Fe2Te3 (P-31c) by DFT (LDA) -> DOS near E_F (about ±0.4 eV) 0.985 states/eV per atom, spin polarization ratio near the Fermi energy -20.45 %, maximum atom-resolved spin moment 1.820 μ_B
KLaZr2O6 (P4/mmm) by MACE-MPA-0 (machine-learned potential) (remark: without LO-TO splitting) -> top zone-centre optical mode 761 cm-1
ZrSnSi2O8 (Immm), -4.5% biaxial strain in the (001) plane by DFT-PBEsol -> directionally averaged hole effective mass (harmonic mean) 1.579 mₑ, strain energy 108.4 meV/atom, mean in-plane stress σ_∥ (positive = tensile) -41.61 GPa
HgZnSiS4 (I-4) by DFT-PBE -> directionally averaged hole effective mass (harmonic mean) 0.797 mₑ, Hill shear modulus 19.63 GPa, Young's modulus (Voigt–Reuss–Hill average) 50.28 GPa, C11 55.47 GPa, C12 23.14 GPa
ordered LiTa0.5Nb0.5O3 (Amm2), at 5 GPa by DFT-PBEsol -> lowest zone-center optical phonon frequency (negative if imaginary) -46.19 cm-1, direction-averaged optical dielectric constant 3.475, directionally averaged long-wavelength refractive index 1.864
CdBe2N2 (P-3m1) by rSCAN -> calculated lowest direct bandgap 1.878 eV
tetragonal PdS, at 6 GPa by DFT-r2SCAN -> calculated bandgap 0.18 eV [experimental value: PdS (P42/m) at ambient pressure: band gap = 1.6 eV]
In2AlN3 (I-4m2) by DFT-PBE -> effective mass of electrons 0.07 mₑ